DFT results

When potassium orthovanadate (No. 198) is calculated with r²SCAN, the electron self-trapping energy is 1.23 eV, the depth of the self-trapped electron's level is 2.59 eV and the self-trapping energy of an electron on a metal or metalloid is 1.23 eV.
When Ba2MgTeO6 (No. 166) is calculated with r²SCAN, the bulk modulus is 112 GPa.
We ran r²SCAN on FeNi8Ga3 (No. 71) and found that its shear modulus is 78 GPa and its Young's modulus is 207 GPa.
We ran r2SCAN+U on Cu2Mn2Mo3O12 (No. 19) and found that its formation energy is -1.77 eV per atom.
We ran r²SCAN on Ag2As2O7 (Fd-3m) and found that its bulk modulus is 202 GPa.
We ran G0W0 from r2SCAN on Al2Ge5O13 (No. 15) (gap: G0W0) and found that its theoretical least direct gap by G0W0, before the exciton is 5.75 eV.
We ran r2SCAN with spin-orbit coupling on TlBi5B10O24 (No. 4) and found that its spin splitting at the valence edge in r2SCAN is 4 meV, its linear coefficient of the valence edge's spin splitting in r2SCAN is 0.04 eV Å, its share of Rashba's pattern in the valence edge's spins in r2SCAN is 0.00 %, its spin splitting at the conduction edge in r2SCAN is 75 meV and its valley splitting of the valence edge in r2SCAN is 0.000 meV.
We ran r2SCAN+U on CoGeTeO6 (No. 8) and found that its density is 6.28 g/cm³ and its energy above competing phases is 32 meV/atom.
We ran HSE on bismuth selenochloride (No. 62) and found that its theoretical least direct gap is 2.43 eV.
We ran HSE on a neutral oxygen vacancy (V_O) in Ba2HfZrO6 (No. 225) (in the oxygen-rich limit) and found that its formation energy is 6.73 eV.
We ran r²SCAN on clinopyroxene CaMgGe2O6 and found that its bulk modulus is 106 GPa.
We ran r2SCAN+rVV10 on Ba2InSb2F (100) (No. 132) (remark: may be polar) and found that its surface energy is 0.72 J/m².
We ran r2SCAN+rVV10 on the (001) surface of CsIr4Al3Sb (P4/nmm) and found that its surface energy is 0.11 J/m².
We ran r²SCAN on BaOs2Si2 (No. 139) and found that its shear modulus is 63 GPa and its Young's modulus is 147 GPa.
We ran r²SCAN on Co2NiIr (Cmcm) and found that its largest atomic moment is 2.08 μB, its magnetisation is 1.38 T, its size of the spin polarisation at Fermi level is 29 % and its lead of parallel spins over the best other order is 95 meV per magnetic atom.
We ran r²SCAN on Sr5Bi2O2 (No. 46) and found that its volume is 30.4 Å³ per atom.
When Ca5V3O13 (No. 147) is calculated with r2SCAN+U, the theoretical least direct gap is 2.71 eV.
When V5Si12 (No. 5) is calculated with r²SCAN, the formation energy is -0.17 eV per atom.
We ran r2SCAN+rVV10 on AgInTeSe (I212121) and found that its bulk modulus is 48 GPa.
When Lu2TiO5 (No. 63) is calculated with r²SCAN, the elongation of the equilibrium shape is 1.03, the flatness of the equilibrium shape is 1.38, the share of the equilibrium shape on its main form of face is 50 %, the mean surface energy of the equilibrium shape is 0.94 J/m², the formation energy of a 5 nm particle is -3.519 eV per atom and the sphericity of the equilibrium shape is 0.86.
When Ca14Ti13H2O39 (No. 6) is calculated with r2SCAN+U, the formation energy is -3.30 eV per atom.
We ran HSE on H-type lanthanum disilicate (remark: without LO-TO splitting) and found that its highest zone-center phonon is 1039 cm⁻¹.
When Cu5SbSiS7 (No. 1) is calculated with r²SCAN, the volume is 18.6 Å³ per atom.
When Al3SbTe3 (No. 7) is calculated with HSE, the theoretical least direct gap is 1.80 eV and the theoretical band gap with spin-orbit coupling is 1.64 eV.
When beta-copper(I) thiocyanate (No. 160) is calculated with a calculation of effective masses (r2SCAN on HSE06's structure, without spin-orbit coupling), the density-of-states mass of the electrons is 0.96 mₑ, the density-of-states mass of the holes is 1.76 mₑ, the mean hole mass is 0.95 mₑ, the electrons' least distance to the next band, among the states near their edge is 0.75 eV, the electron mass in the lightest direction is 0.66 mₑ and the electron mass in the heaviest direction is 1.60 mₑ.
We ran r²SCAN on scandium monocarbide (112) (No. 62) and found that its surface energy is 1.74 J/m².
When Ru2O2F5 (No. 2) is calculated with HSE, the theoretical least direct gap is 1.23 eV.
We ran r2SCAN+rVV10 on CsBa20O20 (No. 1) and found that its bulk modulus is 69 GPa.
When TlYO3 (No. 73) is calculated with HSE, the theoretical least direct gap is 2.11 eV, the density is 7.66 g/cm³ and the energy above competing phases is 30 meV/atom.
When Zn12TiS13 (52-70) (No. 146) is calculated with the study of adsorption in HSE06 (starting from r2SCAN's structures) (remark: on one of two sides that nearly tie), the adsorption energy of H by HSE06 is -0.13 eV.
We ran r²SCAN on Ta2FeNiGe2 (No. 11) and found that its formation energy is -0.36 eV per atom.
We ran r2SCAN+rVV10 on GeH6C2P2O6 (No. 173) and found that its barrier to sliding is 0.15 meV/Å² and its barrier to sliding, at the harder gap if there are two is 0.15 meV/Å².